* hexagonal Hf4Be4AlGe3 (P-6m2): GGA-PBEsol shear modulus 97 GPa, E-modulus 235 GPa
* Ni2AlB2 (Cmmm): r²SCAN shear modulus 100 GPa, E-modulus 258 GPa
* hexagonal YZrB4 (P6/mmm): r²SCAN shear modulus 201 GPa, E-modulus 453 GPa
* triclinic aluminum titanate (P-1): r²SCAN shear modulus 122 GPa, E-modulus 312 GPa; vs observed: Al2TiO5 (Cmcm): Young's modulus = 18 GPa (300 to 1260 K, mean over range, likely microcracked ceramic)
* LiBe2GaSe4 (Pmn21): r2SCAN+rVV10 shear modulus 33 GPa, E-modulus 84 GPa
* tetragonal Sc2ZrC4 (P4/mmm): GGA-PBEsol shear modulus 77 GPa, E-modulus 201 GPa
* Li2CuSb (Cmcm): r²SCAN shear modulus 20 GPa, E-modulus 52 GPa
* monoclinic Cu2Ta4O11 (C2): r2SCAN+U shear modulus 42 GPa, E-modulus 118 GPa